According to r²SCAN, MgRu2Ge2 (P4/mbm) has a ħω_p (intraband, unscreened) of 4.31 eV, a lowest principal unscreened plasma frequency of 4.10 eV, an energy of the lowest-lying plasmon of 1.13 eV, a width of the transparent region above the plasmon frequency of 0.00 eV, a solar absorptivity of the opaque material of 48 % and a luminous transmittance T$_{lum}$ for a 10 nm thin film of 34 %.
According to r²SCAN, Mg$_2$RuSi$_2$ (C2/m) has a ħω_p (intraband, unscreened) of 3.65 eV, a lowest principal unscreened plasma frequency of 3.14 eV, an energy of the lowest-lying plasmon of 17.52 eV, a solar absorptivity of the opaque material of 46 %, a luminous transmittance T$_{lum}$ for a 10 nm thin film of 30 % and an energy width ΔE of the hyperbolic window of 0.00 eV.
At the r²SCAN level, Au$_4$Mg$_2$Sn (C2/m) shows a ħω_p (intraband, unscreened) of 5.91 eV, a lowest principal unscreened plasma frequency of 5.40 eV, a localised surface plasmon Q factor (−ε$_1$/ε$_2$) for 633 nm light of 1.1, a solar absorptivity of the opaque material of 21 %, a luminous transmittance T$_{lum}$ for a 10 nm thin film of 19 % and an energy width ΔE of the hyperbolic window of 0.00 eV.
At the r²SCAN level, Al$_3$Ca$_2$Pd (P6$_3$/mmc) shows a ħω_p (intraband, unscreened) of 3.84 eV, a lowest principal unscreened plasma frequency of 3.46 eV, an energy of the lowest-lying plasmon of 13.46 eV, a localised surface plasmon Q factor (−ε$_1$/ε$_2$) for 633 nm light of 0.30, a solar absorptivity of the opaque material of 40 % and a luminous transmittance T$_{lum}$ for a 10 nm thin film of 28 %.
At the r²SCAN level, ScCu9Sn2 (R-3m) shows a ħω_p (intraband, unscreened) of 4.23 eV, a lowest principal unscreened plasma frequency of 4.15 eV, an energy of the lowest-lying plasmon of 13.58 eV, a localised surface plasmon Q factor (−ε$_1$/ε$_2$) for 633 nm light of 0.63, a solar absorptivity of the opaque material of 29 % and a luminous transmittance T$_{lum}$ for a 10 nm thin film of 23 %.
According to r²SCAN, Au$_2$CuSc (Pmmn) has a ħω_p (intraband, unscreened) of 5.50 eV, a lowest principal unscreened plasma frequency of 4.51 eV, an energy of the lowest-lying plasmon of 11.43 eV, a localised surface plasmon Q factor (−ε$_1$/ε$_2$) for 633 nm light of 0.51, a solar absorptivity of the opaque material of 37 % and a luminous transmittance T$_{lum}$ for a 10 nm thin film of 37 %.
At the r²SCAN level, Be$_9$ScTc$_2$ (P6$_3$/mmc) shows a ħω_p (intraband, unscreened) of 3.21 eV, an energy of the lowest-lying plasmon of 20.03 eV, a solar absorptivity of the opaque material of 41 %, a luminous transmittance T$_{lum}$ for a 10 nm thin film of 17 %, an energy width ΔE of the hyperbolic window of 0.00 eV and a ⟨ε$_2$^inter⟩ (800–2500 nm) of 38.
According to r²SCAN, ZrMnAs2 (P4/nmm) has a ħω_p (intraband, unscreened) of 4.27 eV, a lowest principal unscreened plasma frequency of 2.14 eV, an energy of the lowest-lying plasmon of 18.73 eV, a localised surface plasmon Q factor (−ε$_1$/ε$_2$) for 633 nm light of 0.11, a solar absorptivity of the opaque material of 42 % and a luminous transmittance T$_{lum}$ for a 10 nm thin film of 26 %.
According to r²SCAN, PdCu2Zn3 (P4/mmm) has a ħω_p (intraband, unscreened) of 8.15 eV, a lowest principal unscreened plasma frequency of 7.58 eV, an energy of the lowest-lying plasmon of 13.07 eV, a localised surface plasmon Q factor (−ε$_1$/ε$_2$) for 633 nm light of 3.0, a solar absorptivity of the opaque material of 20 % and a luminous transmittance T$_{lum}$ for a 10 nm thin film of 49 %.
At the r²SCAN level, β-uranium disilicide (P6/mmm) shows a ħω_p (intraband, unscreened) of 2.91 eV, an energy of the lowest-lying plasmon of 16.67 eV, a localised surface plasmon Q factor (−ε$_1$/ε$_2$) for 633 nm light of 0.14, a solar absorptivity of the opaque material of 40 %, a luminous transmittance T$_{lum}$ for a 10 nm thin film of 23 % and a ⟨ε$_2$^inter⟩ (800–2500 nm) of 50.
According to r²SCAN, GaIrPdSnSr (P4/nmm) has a ħω_p (intraband, unscreened) of 4.33 eV, a lowest principal unscreened plasma frequency of 3.25 eV, an energy of the lowest-lying plasmon of 12.59 eV, a localised surface plasmon Q factor (−ε$_1$/ε$_2$) for 633 nm light of 0.55, a solar absorptivity of the opaque material of 39 % and a luminous transmittance T$_{lum}$ for a 10 nm thin film of 32 %.
At the r²SCAN level, AuZnZr$_4$ (P4/mmm) shows a ħω_p (intraband, unscreened) of 3.44 eV, a lowest principal unscreened plasma frequency of 2.96 eV, an energy of the lowest-lying plasmon of 15.09 eV, a solar absorptivity of the opaque material of 41 %, a luminous transmittance T$_{lum}$ for a 10 nm thin film of 18 % and an energy width ΔE of the hyperbolic window of 0.00 eV.
According to r²SCAN, Al$_2$Ca$_4$Mg (R-3m) has a ħω_p (intraband, unscreened) of 2.06 eV, an energy of the lowest-lying plasmon of 10.71 eV, a solar absorptivity of the opaque material of 45 %, a luminous transmittance T$_{lum}$ for a 10 nm thin film of 33 %, an energy width ΔE of the hyperbolic window of 0.00 eV and a ⟨ε$_2$^inter⟩ (800–2500 nm) of 29.
At the r²SCAN level, B$_4$TaTi (I-4m2) shows a ħω_p (intraband, unscreened) of 6.30 eV, a lowest principal unscreened plasma frequency of 5.85 eV, an energy of the lowest-lying plasmon of 23.58 eV, a localised surface plasmon Q factor (−ε$_1$/ε$_2$) for 633 nm light of 0.63, a solar absorptivity of the opaque material of 34 % and a luminous transmittance T$_{lum}$ for a 10 nm thin film of 35 %.
At the r2SCAN+rVV10 level, Nb$_2$PtS$_2$Se$_4$ (C2/m) shows a ħω_p (intraband, unscreened) of 2.28 eV, a lowest principal unscreened plasma frequency of 0.41 eV, an energy of the lowest-lying plasmon of 21.09 eV, a solar absorptivity of the opaque material of 63 %, a luminous transmittance T$_{lum}$ for a 10 nm thin film of 42 % and an energy width ΔE of the hyperbolic window of 0.24 eV.
According to r²SCAN, Cu$_2$Zr$_3$ (I4/mmm) has a ħω_p (intraband, unscreened) of 4.16 eV, a lowest principal unscreened plasma frequency of 2.86 eV, an energy of the lowest-lying plasmon of 15.61 eV, a localised surface plasmon Q factor (−ε$_1$/ε$_2$) for 633 nm light of 0.06, a solar absorptivity of the opaque material of 39 % and a luminous transmittance T$_{lum}$ for a 10 nm thin film of 20 %.
At the r²SCAN level, CsCl-type CdTm shows a ħω_p (intraband, unscreened) of 4.79 eV, an energy of the lowest-lying plasmon of 12.64 eV, a localised surface plasmon Q factor (−ε$_1$/ε$_2$) for 633 nm light of 0.05, a solar absorptivity of the opaque material of 46 %, a luminous transmittance T$_{lum}$ for a 10 nm thin film of 29 % and a ⟨ε$_2$^inter⟩ (800–2500 nm) of 13.
According to r²SCAN, AlSc$_2$Sn$_2$ (Immm) has a ħω_p (intraband, unscreened) of 4.41 eV, a lowest principal unscreened plasma frequency of 2.82 eV, an energy of the lowest-lying plasmon of 13.96 eV, a solar absorptivity of the opaque material of 45 %, a luminous transmittance T$_{lum}$ for a 10 nm thin film of 27 % and an energy width ΔE of the hyperbolic window of 0.00 eV.
According to r²SCAN, GaGeSc (Cmcm) has a ħω_p (intraband, unscreened) of 5.46 eV, a lowest principal unscreened plasma frequency of 4.40 eV, an energy of the lowest-lying plasmon of 15.89 eV, a localised surface plasmon Q factor (−ε$_1$/ε$_2$) for 633 nm light of 0.12, a solar absorptivity of the opaque material of 35 % and a luminous transmittance T$_{lum}$ for a 10 nm thin film of 21 %.
According to r²SCAN, Y2RhSi3 (P63/mmc) has a ħω_p (intraband, unscreened) of 2.86 eV, an energy of the lowest-lying plasmon of 16.16 eV, a solar absorptivity of the opaque material of 49 %, a luminous transmittance T$_{lum}$ for a 10 nm thin film of 26 %, an energy width ΔE of the hyperbolic window of 0.00 eV and a ⟨ε$_2$^inter⟩ (800–2500 nm) of 24.
At the r²SCAN level, Fe$_3$Mn (Fm-3m) shows a ħω_p (intraband, unscreened) of 5.65 eV, an energy of the lowest-lying plasmon of 6.96 eV, a solar absorptivity of the opaque material of 40 %, a luminous transmittance T$_{lum}$ for a 10 nm thin film of 30 % and a ⟨ε$_2$^inter⟩ (800–2500 nm) of 29.
According to r²SCAN, Ir$_6$TiZn$_5$ (Cmmm) has a ħω_p (intraband, unscreened) of 5.78 eV, a lowest principal unscreened plasma frequency of 5.50 eV, an energy of the lowest-lying plasmon of 20.06 eV, a solar absorptivity of the opaque material of 41 %, a luminous transmittance T$_{lum}$ for a 10 nm thin film of 26 % and an energy width ΔE of the hyperbolic window of 0.00 eV.
According to r2SCAN+rVV10, Rh$_2$Se (Cmcm) has a ħω_p (intraband, unscreened) of 2.67 eV, a lowest principal unscreened plasma frequency of 0.80 eV, an energy of the lowest-lying plasmon of 16.60 eV, a solar absorptivity of the opaque material of 41 %, a luminous transmittance T$_{lum}$ for a 10 nm thin film of 18 % and an energy width ΔE of the hyperbolic window of 0.00 eV.
According to r²SCAN, In$_2$Mg (Cmcm) has a ħω_p (intraband, unscreened) of 8.78 eV, a lowest principal unscreened plasma frequency of 8.30 eV, an energy of the lowest-lying plasmon of 11.23 eV, a localised surface plasmon Q factor (−ε$_1$/ε$_2$) for 633 nm light of 2.6, a solar absorptivity of the opaque material of 11 % and a luminous transmittance T$_{lum}$ for a 10 nm thin film of 15 %.
At the r²SCAN level, Au$_9$SrZn$_3$ (C2/m) shows a ħω_p (intraband, unscreened) of 5.72 eV, a lowest principal unscreened plasma frequency of 5.32 eV, a localised surface plasmon Q factor (−ε$_1$/ε$_2$) for 633 nm light of 1.1, a solar absorptivity of the opaque material of 25 %, a luminous transmittance T$_{lum}$ for a 10 nm thin film of 31 % and an energy width ΔE of the hyperbolic window of 0.00 eV.
According to r²SCAN, AcMgHgH (P4/nmm) has a ħω_p (intraband, unscreened) of 4.73 eV, a lowest principal unscreened plasma frequency of 3.09 eV, an energy of the lowest-lying plasmon of 8.94 eV, a solar absorptivity of the opaque material of 41 %, a luminous transmittance T$_{lum}$ for a 10 nm thin film of 24 % and an energy width ΔE of the hyperbolic window of 0.00 eV.
According to r²SCAN, Cu$_2$LaSi$_2$Sr (P-3m1) has a ħω_p (intraband, unscreened) of 3.43 eV, a lowest principal unscreened plasma frequency of 0.48 eV, an energy of the lowest-lying plasmon of 12.92 eV, a localised surface plasmon Q factor (−ε$_1$/ε$_2$) for 633 nm light of 0.15, a solar absorptivity of the opaque material of 47 % and a luminous transmittance T$_{lum}$ for a 10 nm thin film of 47 %.
According to r²SCAN, AgNSc$_2$Y (P4/mmm) has a ħω_p (intraband, unscreened) of 2.33 eV, a lowest principal unscreened plasma frequency of 1.96 eV, an energy of the lowest-lying plasmon of 12.46 eV, a solar absorptivity of the opaque material of 55 %, a luminous transmittance T$_{lum}$ for a 10 nm thin film of 34 % and an energy width ΔE of the hyperbolic window of 0.00 eV.
At the r²SCAN level, Ba3CaZn4 (P4/mmm) shows a ħω_p (intraband, unscreened) of 4.22 eV, a lowest principal unscreened plasma frequency of 3.58 eV, an energy of the lowest-lying plasmon of 8.72 eV, a localised surface plasmon Q factor (−ε$_1$/ε$_2$) for 633 nm light of 0.44, a solar absorptivity of the opaque material of 34 % and a luminous transmittance T$_{lum}$ for a 10 nm thin film of 37 %.
According to r²SCAN, La5CoZn2 (Pbam) has a ħω_p (intraband, unscreened) of 2.30 eV, a lowest principal unscreened plasma frequency of 1.76 eV, an energy of the lowest-lying plasmon of 11.22 eV, a localised surface plasmon Q factor (−ε$_1$/ε$_2$) for 633 nm light of 0.21, a solar absorptivity of the opaque material of 39 % and a luminous transmittance T$_{lum}$ for a 10 nm thin film of 21 %.
According to r²SCAN, C$_3$GeZr$_4$ (P6$_3$/mmc) has a ħω_p (intraband, unscreened) of 4.21 eV, a lowest principal unscreened plasma frequency of 3.86 eV, an energy of the lowest-lying plasmon of 19.45 eV, a solar absorptivity of the opaque material of 47 %, a luminous transmittance T$_{lum}$ for a 10 nm thin film of 27 % and an energy width ΔE of the hyperbolic window of 0.00 eV.
According to r²SCAN, Ca3Cu8Ag (R3m) has a ħω_p (intraband, unscreened) of 4.06 eV, a lowest principal unscreened plasma frequency of 3.86 eV, an energy of the lowest-lying plasmon of 9.53 eV, a localised surface plasmon Q factor (−ε$_1$/ε$_2$) for 633 nm light of 0.94, a solar absorptivity of the opaque material of 28 % and a luminous transmittance T$_{lum}$ for a 10 nm thin film of 40 %.